Calculated properties

1. amorphous indium-zinc oxide (1:5 In:Zn), O atom (bonded to 4 Zn; 3.15 Å from the defect) at an O vacancy (charge 0; the missing O was bonded to 4 Zn; nearest metals Zn at 1.7 Å, Zn at 1.8 Å, Zn at 1.9 Å, Zn at 2.1 Å and Zn at 3.2 Å): r2SCAN (remark: such values missed their lab check; a learned potential made the glass; it may ionize in a larger cell) C_Q(¹⁷O) -3.05 MHz, quadrupolar asymmetry parameter η_Q 0.76
2. amorphous indium-zinc oxide (1:2 In:Zn), O atom (bonded to 1 In and 3 Zn; 3.18 Å from the defect) at an O vacancy (charge +2; the missing O was bonded to 2 In and 2 Zn; nearest metals In at 2.2 Å, Zn at 2.2 Å, In at 2.3 Å, Zn at 2.8 Å and Zn at 3.4 Å): r2SCAN (remark: such values missed their lab check; a learned potential made the glass; the sign means little, as η is near 1) C_Q(¹⁷O) -2.27 MHz, quadrupolar asymmetry parameter η_Q 0.96
3. amorphous oxide with a metal composition of In:Ga:Zn = 2:3:1, O atom (bonded to 4 In; 3.74 Å from the defect) at interstitial H (charge -1; as H on metal; nearest metals In at 1.8 Å, Zn at 1.9 Å, Ga at 2.3 Å, In at 2.6 Å and In at 3.5 Å): HSE06 on r2SCAN geometries (remark: such values missed their lab check; a learned potential made the glass; usually not the lowest form at this charge; includes a lasting rearrangement of the glass; the sign means little, as η is near 1) C_Q(¹⁷O) -3.60 MHz
4. amorphous In-Ga-Zn oxide (In:Ga:Zn = 3:1:1), O atom (bonded to 3 In; 3.29 Å from the defect) at an O vacancy holding one H (charge +1; as H on metal; the missing O was bonded to 1 In and 2 Ga; nearest metals Ga at 1.9 Å, Ga at 2.2 Å, In at 2.8 Å, In at 3.4 Å and In at 3.5 Å): LAK on r2SCAN geometries (remark: such values missed their lab check; a learned potential made the glass) C_Q(¹⁷O) 4.32 MHz
5. amorphous In2O3, O atom (bonded to 4 In; to 3 In without the defect; 3.42 Å from the defect) at an O vacancy (charge +2; the missing O was bonded to 3 In; nearest metals In at 2.1 Å, In at 2.2 Å, In at 2.4 Å, In at 2.8 Å and In at 3.3 Å): HSE06 on r2SCAN geometries (remark: such values missed their lab check; a learned potential made the glass) C_Q(¹⁷O) 3.34 MHz
6. amorphous oxide with a metal composition of In:Ga:Zn = 1:1:4, O atom (bonded to 1 In, 2 Ga and 1 Zn at 1.91 to 2.28 Å), defect-free, quenched sample 6: r2SCAN (remark: such values missed their lab check; a learned potential made the glass) C_Q(¹⁷O) 2.49 MHz, quadrupolar asymmetry parameter η_Q 0.69
7. amorphous oxide with a metal composition of In:Ga:Zn = 2:1:1, O atom (bonded to 3 In and 1 Zn; 2.52 Å from the defect) at interstitial H (charge +1; as a hydroxyl; nearest metals Zn at 2.5 Å, In at 2.5 Å, Ga at 2.7 Å, In at 2.7 Å and In at 2.9 Å): r2SCAN (remark: such values missed their lab check; a learned potential made the glass; includes a lasting rearrangement of the glass) C_Q(¹⁷O) 1.75 MHz, quadrupolar asymmetry parameter η_Q 0.12
8. amorphous indium-gallium oxide (1:5 In:Ga), O atom (bonded to 1 In and 2 Ga; 3.54 Å from the defect) at an O vacancy holding one H (charge -1; as H on metal; the missing O was bonded to 1 In and 2 Ga; nearest metals Ga at 1.6 Å, In at 1.7 Å, Ga at 2.2 Å, Ga at 3.3 Å and In at 3.4 Å): LAK on r2SCAN geometries (remark: such values missed their lab check; a learned potential made the glass; metals trap two of the electrons, and in HSE06 such forms are almost never as stable as charge +1; includes a lasting rearrangement of the glass) C_Q(¹⁷O) 5.15 MHz
9. amorphous oxide with a metal composition of In:Ga:Zn = 1:2:1, O atom (bonded to 3 In and 1 Ga at 1.84 to 2.34 Å), defect-free, quenched sample 6: HSE06 on r2SCAN geometries (remark: such values missed their lab check; a learned potential made the glass) C_Q(¹⁷O) 3.13 MHz
10. amorphous gallium-zinc oxide (2:1 Ga:Zn), O atom (bonded to 2 Ga and 1 Zn; 3.67 Å from the defect) at an O vacancy with one H 2.8 Å away (charge -1; as H on metal; the missing O was bonded to 2 Ga and 1 Zn; the metals nearest to the vacant site are Ga at 1.5 Å, Ga at 1.5 Å, Zn at 2.6 Å, Ga at 3.5 Å and Zn at 3.5 Å): r2SCAN (remark: such values missed their lab check; a learned potential made the glass; metals trap two of the electrons) C_Q(¹⁷O) 4.26 MHz, quadrupolar asymmetry parameter η_Q 0.23
11. amorphous oxide with a metal composition of In:Ga:Zn = 1:4:1, O atom (of a hydroxyl; neighbours Ga at 1.97 Å (which has 4 O), Ga at 1.97 Å (5 O); H at 0.983 Å; 0.98 Å from the defect) at interstitial H (charge +1; as a hydroxyl; nearest metals Ga at 2.4 Å, Ga at 2.4 Å, Ga at 2.7 Å, In at 3.1 Å and Ga at 3.1 Å): r2SCAN (remark: such values missed their lab check; a learned potential made the glass) C_Q(¹⁷O) 7.61 MHz, quadrupolar asymmetry parameter η_Q 0.29
12. amorphous indium-gallium oxide (1:1 In:Ga), O atom (bonded to 1 In and 2 Ga; 3.90 Å from the defect) at an O vacancy holding one H (charge -1; as H on metal; the missing O was bonded to 2 In and 1 Ga; nearest metals Ga at 1.5 Å, In at 1.8 Å, In at 2.3 Å, Ga at 3.0 Å and Ga at 3.3 Å): LAK on r2SCAN geometries (remark: such values missed their lab check; a learned potential made the glass; it may ionize in a larger cell; metals trap two of the electrons, and in HSE06 such forms are almost never as stable as charge +1) C_Q(¹⁷O) 5.47 MHz
13. amorphous oxide with a metal composition of In:Ga:Zn = 1:3:6, O atom (bonded to 2 In and 2 Zn; 3.15 Å from the defect) at two interstitial H from a split H2 (charge 0; as one H on metal and a hydroxyl; the metals nearest to either H are Zn at 1.7 Å, Zn at 1.8 Å, Ga at 2.3 Å, Zn at 2.5 Å and In at 2.7 Å): LAK on r2SCAN geometries (remark: such values missed their lab check; a learned potential made the glass) C_Q(¹⁷O) 3.88 MHz
14. amorphous indium-zinc oxide (5:1 In:Zn), O atom (neighbours Zn at 2.06 Å (which has 4 O), In at 2.17 Å (5 O), In at 2.22 Å (6 O), In at 2.33 Å (5 O); 2.49 Å from the defect) at an O vacancy (charge 0; the missing O was bonded to 3 In and 1 Zn; nearest metals In at 2.1 Å, Zn at 2.1 Å, In at 2.1 Å, In at 2.4 Å and In at 3.8 Å): HSE06 on r2SCAN geometries (remark: such values missed their lab check; a learned potential made the glass; it may ionize in a larger cell) C_Q(¹⁷O) 4.36 MHz, quadrupolar asymmetry parameter η_Q 0.19
15. amorphous oxide with a metal composition of In:Ga:Zn = 2:1:3, O atom (bonded to 2 In and 2 Zn; 3.27 Å from the defect) at an O vacancy (charge 0; the missing O was bonded to 3 In and 1 Zn; nearest metals Zn at 1.9 Å, In at 1.9 Å, In at 2.1 Å, In at 2.3 Å and Ga at 3.3 Å): LAK on r2SCAN geometries (remark: such values missed their lab check; a learned potential made the glass) C_Q(¹⁷O) 1.04 MHz
16. amorphous indium-gallium oxide (2:1 In:Ga), O atom (bonded to 2 In and 1 Ga; 3.97 Å from the defect) at an O vacancy (charge +2; the missing O was bonded to 4 In; nearest metals In at 2.2 Å, In at 2.3 Å, In at 2.3 Å, In at 2.5 Å and In at 3.6 Å): HSE06 on r2SCAN geometries (remark: such values missed their lab check; a learned potential made the glass) C_Q(¹⁷O) 4.87 MHz